| crystal | symmetry | case | functional | result | measured |
|---|---|---|---|---|---|
| CrCs2H6Li | P-3m1 | - | r²SCAN | largest magnetic moment from the spin density integrated over an atomic sphere 2.15 μ_B | - |
| Rb2AgVBr6 | C2/m | - | r2SCAN+U+rVV10 shifted to the HSE06 gap | calculated absorption onset relative to the band gap 0.02 eV; direct absorption onset at α = 10 μm⁻¹ 3.31 eV; absorption coefficient at 589 nm from direct transitions 1.1 per μm; ideal solar cell efficiency for a 0.5 μm thick absorber with direct absorption only 15.8 % | - |
| Ir2Sn4Sr3 | C2/m | - | r²SCAN | maximum ρλ over the transport axes 40.6 ×10⁻¹⁶ Ω m² | - |
| Pd2YZr | Amm2 | - | r²SCAN | Y 4d PDOS at EF (states/eV/Y atom) 0.67; Zr 4d PDOS at EF (states/eV/Zr atom) 1.11; Pd 4d PDOS at EF (states/eV/Pd atom) 0.12 | - |
| AgAl2Au6 | Amm2 | - | r²SCAN | atomic volume 18.3 Å³/atom | - |
| ClRe3S4 | P2_1/c | - | HSE06 | calculated Eg 2.53 eV | - |
| KO8PaV2 | P-3m1 | - | r2SCAN shifted to the HSE06 gap | real part of the refractive index at 589 nm with the electric field perpendicular to c 1.92; refractive index at 589 nm for light polarized along c 2.00 | - |
| Hf5N4 | I4/m | - | r²SCAN | free-carrier plasma frequency 3.78 eV; r.m.s. Fermi speed 3.94 ×10⁵ m/s; ρ0λ product 15.9 ×10⁻¹⁶ Ω m²; smallest intraband plasma frequency 2.86 eV; ωp,max 4.16 eV; figure of merit ρλ along the optimal transport axis 13.6 ×10⁻¹⁶ Ω m² | - |
| Ag3LaP2S8 | C2/c | - | r²SCAN | linear pressure coefficient of Eg -22.2 meV/GPa; calculated V(dE_g/dV) 0.83 eV; calculated volume deformation potential of the minimum direct band gap 0.63 eV; hydrostatic bulk modulus 37.3 GPa | - |
| Mg2N4WZn | I-42m | - | r2SCAN shifted to the HSE06 gap | refractive index extrapolated to infinite wavelength 2.30; electronic contribution to the dielectric constant 5.27; refractive index n (λ = 589 nm) 2.38; optical birefringence (λ → ∞) 0.103; birefringence (λ = 589 nm) 0.124; Vd 21 | - |
| C8H18BBr2NO2 | P-1 | - | HSE06 | calculated min. direct gap 5.77 eV; calculated Eg (with SOC) 5.73 eV | - |
| Rh4ScSn2 | R-3m | 119Sn Mössbauer spectroscopy | r²SCAN | Sn Mössbauer shift δ (w.r.t. CaSnO3 or SnO2) 1.47 mm/s; Sn Mössbauer ΔEQ -0.14 mm/s; Vzz at the Sn nucleus 1.71 ×10²¹ V/m²; Sn quadrupolar asymmetry parameter ηQ 0.00 | - |
| BaCaPt8B2 | P6/mmm | - | r²SCAN | free-carrier plasma frequency 3.79 eV; r.m.s. Fermi speed 4.64 ×10⁵ m/s; ρ0λ product 16.9 ×10⁻¹⁶ Ω m²; smallest intraband plasma frequency 2.96 eV; ωp,max 5.06 eV; figure of merit ρλ along the optimal transport axis 10.3 ×10⁻¹⁶ Ω m² | - |
| AuInS2 | P63/mmc | - | r²SCAN | atomic volume 23.8 Å³/atom | - |
| F5Na4O2 | C2/m | - | r²SCAN | mean Bader charge on sodium atoms 0.90 e; mean Bader charge on oxygen atoms 0.18 e; mean Bader charge on fluorine atoms -0.79 e | - |
| BaLa2Se4 | Cmcm | - | r2SCAN+rVV10 | absolute value of the nuclear quadrupole coupling constant of lanthanum 31.3 MHz; highest NQR transition frequency for La 6.53 MHz | - |
| C25H24AgN8O3P | P1 | - | r2SCAN+rVV10 | atomic volume 10.2 Å³/atom | - |
| NbRh3Y2 | R-3m | - | r²SCAN | optical dielectric constant (real part, 633 nm) 0.63; ε2 at 633 nm 24 | - |
| Mo2GaC | C2/m | - | r²SCAN | shear elastic modulus 97.9 GPa; E 253 GPa; Poisson's ratio 0.29; mass density 8.54 g/cm3; hydrostatic bulk modulus 200 GPa; universal anisotropy index A^U 0.41 | Mo2GaC (P63/mmc): density = 8.79 g/cm³ (theoretical density from lattice parameters) |
| CaZr2H7 | I4mm | - | r²SCAN | ⟨ε2^inter⟩ (800–2500 nm) 20 | - |
| CaPd4Si2 | P4_2/mnm | - | r²SCAN | imaginary part of the dielectric constant due to interband transitions at 0.5 eV 61; imaginary part of the dielectric constant due to interband transitions at 0.75 eV 42; imaginary part of the dielectric constant due to interband transitions at 1 eV 36; imaginary part of the dielectric constant due to interband transitions at 1.25 eV 27; imaginary part of the dielectric constant due to interband transitions at 1.5 eV 26; imaginary part of the dielectric constant due to interband transitions at 2 eV 16 | - |
| Cl3F | Cmc2_1 | - | r2SCAN+rVV10 | electron effective mass mn* (density of states) 5.5 mₑ; effective density of states in the conduction band at 300 K 3.2e+20 cm⁻³; energy offset of the second conduction band from the first 0.00 eV; mh 3.5 mₑ; hole DOS mass mdh 3.7 mₑ; NV (300 K) 1.8e+20 cm⁻³ | - |
| As4HfPd4Ti2 | Pm | - | r²SCAN | DOS at EF with SOC 0.14 per eV per atom | - |
| Ca2SnO4 | Imma | - | r²SCAN | VB1–VB2 splitting 0.34 eV | - |